MoPbF6 [P312], under uniaxial strain of +3% in the [0001] direction, other dimensions fixed / sX-LDA / largest atomic spin magnetic moment 1.808 μB
SrGd2Sc2O7 [I4/mmm] / PBE+U / largest atomic spin magnetic moment 6.850 μB
AlGdH6 [R-3m] / DFT-HSE06 / largest atomic spin magnetic moment 6.857 μB
MnSb4Se7 [C2/m], 120° spiral magnetic order / DFT-r2SCAN / largest atomic spin magnetic moment 4.384 μB
MnSTe [P-6m2] / DFT-HSE06 (remark: not the ground state) / largest atomic spin magnetic moment 4.044 μB
MnAs2O6 [P-31m], UUD spin structure / DFT-HSE06 / largest atomic spin magnetic moment 4.619 μB / relative total energy (ferromagnetic start = 0) -4.626 meV per Mn atom
FeLa3O6 [Cmc21], alternating spin-up and spin-down (001) planes / DFT-PBEsol / largest atomic spin magnetic moment 3.737 μB / E − EFM (reference started ferromagnetic) -0.80 meV per Fe atom
RhNaF6 [R-3], (0001) biaxial strain, ε∥ = +1%, ε⊥ = 0 / DFT-HSE06 / largest atomic spin magnetic moment 1.364 μB
CuSrBr4 [I4/mcm] / DFT-r2SCAN / largest atomic spin magnetic moment 0.481 μB
Sc3CoIn2 [P4/mmm], at 15 GPa / DFT (LDA) (remark: doubtful: the cells may be in different spin or electronic states, so their differences needn't come from the stated change) / largest atomic spin magnetic moment 0.251 μB
MnRbSe2 [C2/c] / DFT-HSE06 / largest atomic spin magnetic moment 3.676 μB
ReMoTiS6 [P3m1] / HISS / largest atomic spin magnetic moment 0.636 μB